Q: What does DFT (LDA) give for perovskite SrHfO3 with 1 La for Sr and 1 K for Sr in 8 formula units (lowest arrangement found, stress-free, space group Pm, pseudocubic axes a ≤ b ≤ c, single domain at 0 K and fixed strain) (remark: the same calculation in r2SCAN+rVV10 missed its lab check)?
A: The lowest principal static dielectric constant is 25.2, the intermediate principal static dielectric constant is 28.0 and the static dielectric constant κ along the highest-permittivity principal axis is 29.6.

Q: What does r2SCAN+rVV10 with PBEsol's Born charges and ε∞ give for perovskite-phase BaZrO3 with Zr and O vacancies (1 and 2, respectively, per 8 formula units) (lowest arrangement found, stress-free, space group Pm, pseudocubic axes a ≤ b ≤ c, single domain at 0 K and fixed strain) (remark: this method missed its lab check; the cell is polar, so this may be a frozen ferroelectric's response)?
A: The lowest principal static dielectric constant is 32.9, the intermediate principal static dielectric constant is 38.2 and the static dielectric constant κ along the highest-permittivity principal axis is 49.7.